Calculated properties

DFT-r2SCAN gives LaRuCuGa2 (P4/nmm) a real part ε_1 of the complex permittivity for 633 nm light of -8.1 and an Im(ε) at 633 nm of 17. r²SCAN+U+rVV10 gives NaCrCl4 (C2/c) a paramagnetic Curie temperature θ_p of 45 K. DFT-r2SCAN predicts that Zr2V3Si4 (P2_1/c) has an elastic stiffness constant C11 of 318 GPa, an elastic stiffness constant C12 of 120 GPa, an elastic stiffness constant C13 of 85.3 GPa, an elastic stiffness constant C22 of 322 GPa, an elastic stiffness constant C23 of 82.0 GPa and an elastic stiffness constant C33 of 372 GPa. r²SCAN + SOC predicts that Ca11GaP9 (Iba2) has a spin-orbit-induced spin splitting in the valence band of 0.00 meV and a spin splitting of the conduction band of 1 meV. r²SCAN+U+rVV10 shifted to the HSE06 gap predicts that Rb3K3CrBr8 (C2/m) has a n(589 nm) for E ⊥ bc of 1.59, a n_b(589 nm) of 1.61 and a refractive index at 589 nm for light polarized along c of 1.62. DFT-r2SCAN gives Mn6Rh5Pt (Cmmm) an avg. Bader vol. (Mn) of 10.4 Å^3, an avg. Bader vol. (Rh) of 17.6 Å^3 and an avg. Bader vol. (Pt) of 20.0 Å^3. r²SCAN + SOC predicts that Na3LiAg4F8 (C2/m) has a spin-orbit-induced spin splitting in the valence band of 0.00 meV, a valence-band spin-splitting constant of 0.00 eV Å, a spin splitting of the conduction band of 0.00 meV and a spin-splitting parameter α of the conduction band of 0.00 eV Å. DFT-r2SCAN predicts that Ba2UO2(PO4)2 (C2/m) has an average Bader charge of Ba of 1.71 e, an average Bader charge of U of 3.07 e, an average Bader charge of P of 3.86 e and an average Bader charge of O of -1.42 e. r²SCAN+U+rVV10 shifted to the HSE06 gap gives K2Mn3Br8 (C2/m) a direct absorption onset at α = 1 μm⁻¹ of 4.84 eV, a calculated absorption onset relative to the band gap of 0.30 eV, a direct absorption onset at α = 10 μm⁻¹ of 5.53 eV, an absorption coefficient at 589 nm from direct transitions of 0.00 per μm and a η_max of an ideal 0.5 μm thick solar cell (direct transitions only) of 0.0 %. DFT-r2SCAN predicts that Y11Co4In9 (Cmmm) has a J_s of 0.073 T and a Fermi-level spin polarization of 6 %. DFT-r2SCAN gives LiHgPdF6 (P4_2nm) an avg. Bader vol. (Li) of 3.3 Å^3, an avg. Bader vol. (Hg) of 18.0 Å^3, an avg. Bader vol. (Pd) of 12.5 Å^3 and an avg. Bader vol. (F) of 14.2 Å^3. r²SCAN+rVV10 predicts that TlGdI4 (P-1) has a formation energy relative to the convex hull of 20 meV per atom, an E_coh of 3.36 eV per atom, a density of 6.11 g/cm3 and a DFT+SOC formation energy of -1.242 eV per atom. DFT-r2SCAN gives Hf2V3Fe (P6_3/mmc) a largest sphere-integrated spin magnetic moment of 1.76 Bohr magnetons and an energy of the lowest competing magnetic order relative to the lowest altermagnetic order of -13 meV per magnetic atom. r²SCAN+rVV10 predicts that Sr2IrN (P4/mmm) has a spectral width of the hyperbolic regime of 0.00 eV and an interband ε_2 averaged over 800–2500 nm of 12. DFT-r2SCAN predicts that Sc3Ni8Ir (R3m) has a volume of 13 Å³/atom. DFT-HSE06 predicts that beta-nickel pyrophosphate has a magnitude of the largest Ni magnetic moment within atomic spheres of 1.75 Bohr magnetons.